First-principles data

Q: What does r2SCAN+rVV10 give for TaNi5PoSe in No. 65 (remark: with spin-orbit coupling)?
A: The decomposition energy (negative if stable) is 32 meV per atom.

Q: What does DFT (r2SCAN) give for ordered Mg0.5Zn0.5Al2As2Te in No. 26?
A: The decomposition energy (negative if stable) is 61 meV per atom.

Q: What does r2SCAN+D4 give for BiSbSe2S in No. 12 (remark: with spin-orbit coupling)?
A: The decomposition energy (negative if stable) is 39 meV per atom.

Task: estimate the DFT (r2SCAN) result for Mg4NiO5 in Fdd2.
Answer: decomposition energy (negative if stable) 85 meV per atom